Calculations on Au2Cu2SnSb in I4mm (-1% (001) biaxial strain) with MACE-MPA-0 (machine-learned potential) yield an E(ε) − E(0) of 0.943 meV atom⁻¹ and a mean biaxial stress (tension positive) of -0.814 GPa. Calculations on Ba2LaNbO6 in C2/m (+2% strain along [100], no Poisson relaxation) with PET-MAD-S 1.6 (machine-learned potential) yield an E(ε) − E(0) of 3.926 meV atom⁻¹ and an applied uniaxial stress (σ > 0 for tension) of 3.808 GPa. With PET-OMat-S (machine-learned potential), we obtain for MgZnS2 in Pna21 (+0.5% biaxial strain in the (001) plane) an E(ε) − E(0) of 0.365 meV atom⁻¹ and a mean biaxial stress (tension positive) of 0.538 GPa. With PET-OMAD-S (machine-learned potential), we obtain for AgSO4 in P-1 (+1.5% (010) biaxial strain) an E(ε) − E(0) of 0.705 meV atom⁻¹ and a mean biaxial stress (tension positive) of 0.500 GPa. Calculations on L21 NbRu2Al (+1% [111] uniaxial strain) with DFT-HSE06 yield an E(ε) − E(0) of 1.643 meV atom⁻¹ and an applied uniaxial stress (σ > 0 for tension) of 3.626 GPa. Calculations on CuAu-ordered CuInS2 in P-4m2 (-1% (001) biaxial strain) with PET-MAD-S 1.6+D3(BJ) (machine-learned potential) yield an E(ε) − E(0) of 0.907 meV atom⁻¹ and a mean biaxial stress (tension positive) of -0.698 GPa. With DFT-PBEsol, we obtain for rocksalt AlN (-3.6% (001) biaxial strain) an E(ε) − E(0) of 38.56 meV atom⁻¹ and a mean biaxial stress (tension positive) of -22.44 GPa. With MACE-MPA-0 (machine-learned potential), we obtain for Sc3Pd2Ni in P4/mmm (-3% [110] uniaxial strain) an E(ε) − E(0) of 5.115 meV atom⁻¹ and an applied uniaxial stress (σ > 0 for tension) of -3.066 GPa. Calculations on In7P2As2Sb3 in R3m (-2.4% [0001] uniaxial strain) with DFT-HSE06 yield an E(ε) − E(0) of 5.227 meV atom⁻¹ and an applied uniaxial stress (σ > 0 for tension) of -2.270 GPa. With EAM (force field), we obtain for cubic ZrPt3 (+0.75% (001) biaxial strain) an E(ε) − E(0) of -0.079 meV atom⁻¹ and a mean biaxial stress (tension positive) of -0.101 GPa. With PET-OMAD-S (machine-learned potential), we obtain for Al4N3P in Pm (-1.5% biaxial strain in the (001) plane) an E(ε) − E(0) of 4.270 meV atom⁻¹ and a mean biaxial stress (tension positive) of -3.658 GPa. With r²SCAN+rVV10, we obtain for TaNbCo2Si2 in P-4m2 (+0.75% biaxial strain in the (001) plane) an E(ε) − E(0) of 2.014 meV atom⁻¹ and a mean biaxial stress (tension positive) of 3.008 GPa. With DFT-PBEsol, we obtain for Zn2GeSiN4 in I-4 (-2% biaxial strain in the (001) plane) an E(ε) − E(0) of 7.613 meV atom⁻¹ and a mean biaxial stress (tension positive) of -5.449 GPa. With PBEsol+D3(BJ), we obtain for Hg2STe in P-4m2 (+3% (001) biaxial strain) an E(ε) − E(0) of 5.524 meV atom⁻¹ and a mean biaxial stress (tension positive) of 1.027 GPa. Calculations on Hg4SSeTe2 in I-42m (-2.4% [110] uniaxial strain) with optB88-vdW yield an E(ε) − E(0) of 1.904 meV atom⁻¹ and an applied uniaxial stress (σ > 0 for tension) of -0.756 GPa. Calculations on SnSi2 in P3m1 ((0001) in-plane biaxial strain of +3.6%, no out-of-plane cell relaxation) with N12 yield an E(ε) − E(0) of 31.71 meV atom⁻¹ and a mean biaxial stress (tension positive) of 5.485 GPa. Calculations on SnSiO4 in Cmmm (+2% strain along [001], no Poisson relaxation) with PET-OMat-S (machine-learned potential) yield an E(ε) − E(0) of 5.356 meV atom⁻¹ and an applied uniaxial stress (σ > 0 for tension) of 8.323 GPa. Calculations on AgTaO3 in C2/m (+0.8% (010) biaxial strain) with DFT-r2SCAN yield an E(ε) − E(0) of 1.070 meV atom⁻¹ and a mean biaxial stress (tension positive) of 1.487 GPa. Calculations on ZnCdGa4O8 in C2/m ([001], [010] shear strain component = +2.4%) with DFT-PBEsol yield an E(ε) − E(0) of 0.964 meV atom⁻¹ and a tangential stress of 1.185 GPa. Calculations on KLiCu2Br4 in I222 (-1% [010] uniaxial strain) with CHGNet 0.3.0 (machine-learned potential) yield an E(ε) − E(0) of 0.106 meV atom⁻¹ and an applied uniaxial stress (σ > 0 for tension) of -0.124 GPa. With DFT-r2SCAN, we obtain for CsI2 in C2/m (+2% (100) biaxial strain) an E(ε) − E(0) of 1.518 meV atom⁻¹ and a mean biaxial stress (tension positive) of 0.211 GPa. Calculations on B1 CdSe (+2% (001) biaxial strain) with DFT-HSE06 yield an E(ε) − E(0) of 6.674 meV atom⁻¹ and a mean biaxial stress (tension positive) of 2.202 GPa. Calculations on InCdGaF6 in P312 (+2.4% biaxial strain in the (0001) plane) with PET-MAD-S 1.6 (machine-learned potential) yield an E(ε) − E(0) of 5.191 meV atom⁻¹ and a mean biaxial stress (tension positive) of 2.087 GPa. With HSE12s, we obtain for L12 MnNi3 in Pm-3m (+2% uniaxial strain along [110], other dimensions held) (remark: doubtful) an E(ε) − E(0) of -165.1 meV atom⁻¹ and an applied uniaxial stress (σ > 0 for tension) of -2.624 GPa.